Ba3Si6O12N2 in P-3, valence-band holes / HSE06 + spin-orbit coupling / absolute Seebeck coefficient S(T = 900 K) at doping level N = 1e+18 cm⁻³: 786 uV/K / absolute Seebeck coefficient S(T = 900 K) at doping level N = 1e+19 cm⁻³: 588 uV/K / absolute Seebeck coefficient S(T = 900 K) at doping level N = 1e+20 cm⁻³: 389 uV/K / absolute Seebeck coefficient S(T = 900 K) at doping level N = 1e+21 cm⁻³: 189 uV/K